Computed values

crystal  space group  system  theory  remark  result
gas-phase dissociation Ru(allyl)Cl(CO) → Ru(allyl)Cl + CO  -  -  B2GP-PLYP-D3(BJ)//ωB97X-D3(BJ)  not checked against measurements  bond dissociation energy at 0 K 2.35 eV
aqueous-phase redox equilibrium [SnF3(OH)2(H2O)]⁻ + 2 e⁻ + 2 H⁺ ⇌ [SnF3]⁻ + 3 H2O  -  -  ωB97M-V/C-PCM//B3LYP-D4 with no outer waters  the same calculation in ωB97M-V/SMD missed its lab check  standard reduction potential vs SHE 0.34 V
gas-phase reaction cyclo[C(CH2CH3)CH2CH2CH2CH2CH] → cyclo[C(CH2)CH2CH2CH2CH2CH] + CH3  -  -  PBE0-D3(BJ)  -  reaction enthalpy at 298 K 304.6 kJ/mol; reaction entropy at 298 K and 1 bar 169 J/(mol K)
sinoite (Si2N2O)  -  interstitial H, net spin 0 μB at charge +1 and 1 μB at charge 0  HSE06  a lower electronic state was found; one charge is never the lowest (negative U); one vibration describes it poorly; such values missed their lab check  Huang Rhys factor (charge +1, from the geometry of charge 0) 16; effective phonon energy (charge +1, along the +1/0 configuration coordinate) 339 meV; effective phonon energy (charge 0, along the +1/0 configuration coordinate) 61 meV
reaction Rh(CH3C(O)CHC(CH2)O)(cod)* → Rh(cod)* + CH3C(O)CHC(CH2)O* on Rh(211)  -  cod: 1,5-cyclooctadiene  rev-vdW-DF2  this method puts whole depositions too far uphill  reaction energy (each species adsorbed separately) -0.46 eV
elementary step CHOH* + * → COH* + H* on Al3Ta(110) with Al termination  -  -  RPBE//rev-vdW-DF2  not checked against measurements  reaction energy (each species adsorbed separately) 0.63 eV
attack by H2O2, with retention of its O–O bond, that ruptures the Zr–O bond of a Zr(OH)3-OZr(OH)3 cluster representing ZrO2 in aqueous medium  -  3 further explicit waters, etchant at 1 mol/L, a path on which the metal first binds the new group  r²SCAN-D4/SMD//B3LYP-D4  this method missed its lab check; includes the metal's uptake of water; the metal may hold too few waters; forms with a further bridge, which can be much lower, were left out  Gibbs energy of the third intermediate relative to the separated reactants (with the bond whole and a new group other than water on the metal, 25 °C) -105.2 kJ/mol; Gibbs energy of the fourth transition state relative to the separated reactants (Zr-O breaks, 25 °C) -48.4 kJ/mol; Gibbs energy of the product complex relative to the separated reactants (25 °C) -80.9 kJ/mol
amorphous Al2O3 on amorphous InGaZnO4  -  Ga atom (bonded to 4 O at 1.88 to 2.13 Å and 1 N at 1.95 Å; bonded to the added N; 1.1 Å into the amorphous InGaZnO4 from the interface) at an O vacancy with added N (charge 0; spin moment 1 μB; 0.6 Å into the amorphous InGaZnO4 from the interface) in a stack  HSE06 ΔSCF  atoms' shifts narrowly missed their lab check; one small model of the interface; the mean of any spin-split line  core-level Ga 2p binding-energy shift (relative to the mean line inside the amorphous InGaZnO4 without the defect) 0.01 eV
wurtzite GaN  -  interstitial F, charge -1, no free-carrier scattering, 1e20 defects/cm³  r²SCAN + T-matrix and Boltzmann transport  this method missed its lab check on dopants that give free carriers; the defect's scattering is probably a little low  lattice thermal conductivity at 300 K (perpendicular to c) 163 W/(m K); lattice thermal conductivity at 300 K (along c) 162 W/(m K)
L12 Al3Lu(111) with one adsorbed O atom per cell  -  120 Å² surface cell  LAK + Boltzmann transport  the same calculation in r2SCAN missed its lab check on pure metals  diffuseness 1 - p of electron scattering (share of drift momentum lost, 0 if specular) 0.745; added resistivity times thickness per surface of a thick film 16.46 μΩ cm nm; diffuse-scattering cross-section per defect 12.1 Å²; rise in resistivity times thickness over the clean surface's, scaled to one defect per nm² 2.68 μΩ cm nm
amorphous In2O3 (a-In2O3)  -  In atom (bonded to 5 O and 1 H; to 6 O without the defect; 2.34 Å from the defect) at an O vacancy holding two H (charge +2; as one H on metal and a hydroxyl; the missing O was bonded to 4 In; nearest metals In at 1.9 Å, In at 2.2 Å, In at 2.3 Å, In at 2.5 Å and In at 3.7 Å)  r²SCAN  such values missed their lab check, which had only other elements; a learned potential made the glass  quadrupole coupling C_Q of ¹¹⁵In 280 MHz; field-gradient asymmetry η 0.29
amorphous Si3N4 with surface densities of 4.3 NH2 and 4.3 NH per nm²  -  butylamine adsorbed, 1.16 nm² cell, gas at 10 Pa  transition-state theory on HSE06-D3(BJ)//r²SCAN+rVV10  not checked against measurements; one patch of a glass that a learned potential made; the slab has a lower form  log10 of the equilibrium fractional coverage by the intact molecule, ignoring reactions (250 °C) -6.5
Cl–Pb pair (neutral atoms, isolated)  -  lowest electronic state found, relative to the separate atoms  scalar-relativistic ωB97M-V  not checked against measurements  interaction energy (0.3 Å apart) 8135.7 eV; interaction energy (0.35 Å apart) 5497.6 eV; interaction energy (0.4 Å apart) 3826.7 eV; interaction energy (0.45 Å apart) 2726.6 eV; interaction energy (0.5 Å apart) 1991.9 eV; interaction energy (0.6 Å apart) 1138.2 eV
anatase TiO2 with 1 La for Ti and 1 interstitial Li in 8 formula units  -  lowest arrangement found, stress-free, space group P1  PBEsol  not checked against measurements  lowest zone-center optical phonon (25-atom cell, no LO-TO splitting) 55 cm-1; highest zone-center optical phonon (25-atom cell, no LO-TO splitting) 845 cm-1
intrinsic stacking fault (ISF) on (111) in random fcc Ag0.917Sn0.083  -  without segregation  PBEsol on r²SCAN geometries  the same calculation in r2SCAN missed its lab check  fault energy -3.6 mJ/m²
Ti-site P at the (011) twin boundary in the C54 phase of TiSi2  -  most stable site, one solute atom per 1.13 nm², with a the shortest axis and c the longest  r²SCAN  -  shortest P-Si distance from the solute 2.29 Å; shortest P-Ti distance from the solute 2.72 Å; Bader charge of the P solute -0.99 e; Voronoi volume of the P solute 15.9 Å³
free-standing (001) slab of monoclinic (P21/c) Hf0.5Zr0.5O2 with 6 cation layers  -  Hf and Zr in alternate planes, with 2 × (O added as a peroxide) on each face per 27 Å² cell  r²SCAN+rVV10  not checked against measurements  surface energy (mean of both faces, relative to the crystal and free O2 at 0 K) 2.19 J/m2; energy relative to the bulk monoclinic (P21/c) phase and free O2 at 0 K 607.9 meV per cation; energy of the crystal that it was cut from relative to the bulk monoclinic (P21/c) phase 0.4 meV per cation; energy change from the bare film (per O added as a peroxide, taking up O2, negative if favorable) 0.225 eV; magnitude of the difference between its faces' vacuum levels 0.03 eV; change in ionisation energy from the bare film (from the bulk band edge, mean of both faces) 1.15 eV
zinc indium gallium oxide ZnInGaO4  R3m  Si atom occupying a Zn lattice site, with the pure elements as reservoirs  r²SCAN with HSE06 band edges  not checked against measurements  formation energy with Fermi level in mid gap -5.12 eV; most stable charge with Fermi level in mid gap 2 e
wz-GaN with a cation-site Sc concentration of 41.7%  -  (0001) film at -1% biaxial strain, one quasi-random Ga28Sc20N48 cell  PBEsol  not checked against measurements  longitudinal sound speed along c at open circuit 6.93 km/s
Ti  P63/mmc  slip by 1/3[1-100] on the (0001) plane  r²SCAN  -  slip vector length 1.695 Å
a-In-Zn-O (cation ratio In:Zn = 1:1)  -  O atom (of those within 4 Å) whose 1s level changes most at an O vacancy (charge +2)  r²SCAN ΔSCF  not checked against measurements; a learned potential made the glass; without the cell's charged background, about 0.2 eV higher per unit of positive charge; some sites aren't minima in HSE06; some sites include a lasting rearrangement of the glass  core-level O 1s binding-energy shift (relative to its element's mean in the defect-free film, mean over 16 sites) 0.27 eV; core-level O 1s binding-energy shift (relative to its element's mean in the defect-free film, lowest of 16 sites) -0.66 eV; core-level O 1s binding-energy shift (relative to its element's mean in the defect-free film, highest of 16 sites) 1.23 eV; core-level O 1s binding-energy shift (relative to its element's mean in the defect-free film, mean over the 6 sites where it's bonded to 2 In and 2 Zn) 0.35 eV; core-level O 1s binding-energy shift (relative to its element's mean in the defect-free film, mean over the 4 sites where it's bonded to 3 In and 1 Zn) 0.35 eV
clean Si0.75Ge0.25(001)-(2×1) surface, pseudomorphically strained to Si (−1.0% strain)  -  reaction Si2H6(g) → Si2H5* + H* (dissociative adsorption; Si2H5 goes to the Ge atom and H to the Si atom) at the two atoms of one dimer (bare Si and bare Ge), 2.36 nm² cell  transition-state theory on rev-vdW-DF2//r²SCAN+rVV10  r2SCAN+rVV10 missed its lab check on barriers; one random arrangement of the alloy  log10 of the rate of crossing the barrier in s⁻¹ (from the gas at 1 Torr, per free site, 400 °C) 2.3; log10 of the rate of crossing the barrier in s⁻¹ (from the gas at 1 Torr, per free site, 600 °C) 2.0; log10 of the rate of crossing the barrier in s⁻¹ (from the gas at 1 Torr, per free site, 800 °C) 1.9; log10 of the rate of crossing the barrier in s⁻¹ (from the gas at 1 Torr, per free site, 1000 °C) 1.9; log10 of the rate constant of crossing the barrier in s⁻¹ (from the adsorbed state, 400 °C) 9.0; log10 of the rate constant of crossing the barrier in s⁻¹ (from the adsorbed state, 600 °C) 9.5
amorphous In-Ga-Zn oxide (In:Ga:Zn = 5:1:6)  -  In atom (bonded to 5 O; 3.59 Å from the defect) at an O vacancy holding one H (charge -1; as H on metal; the missing O was bonded to 1 In and 3 Zn; nearest metals Zn at 1.6 Å, Zn at 1.8 Å, In at 2.0 Å, Zn at 2.2 Å and Zn at 3.1 Å)  HSE06 on r²SCAN geometries  such values missed their lab check, which had only other elements; a learned potential made the glass; it may ionize in a larger cell; metals trap two of the electrons, and in HSE06 such forms are almost never as stable as charge +1  quadrupole coupling C_Q of ¹¹⁵In -220 MHz
adsorbate-free Si(100) with dimers buckled in a p(2×2) pattern relative to a-HfO2 (OH coverage 6.7 nm⁻²)  -  initial uptake of BCl3 with no inhibitor, precursor at 10 Pa  transition-state theory on HSE06-D3(BJ)//r²SCAN+rVV10 (no better than guessing on published processes)  r2SCAN+rVV10 missed its lab check on sticking probabilities; first steps on ideal surfaces, not a film's selectivity; one patch of a glass that a learned potential made; the limits are for a further step that takes 1 s or no time; this approach missed its lab check on selectivity; uptake on HfO2 may be too high; uptake on bare Si may be too high  lower limit of log10 of the uptake rate on bare Si over that on HfO2 (600 °C) -2.5; upper limit of log10 of the uptake rate on bare Si over that on HfO2 (600 °C) 0.0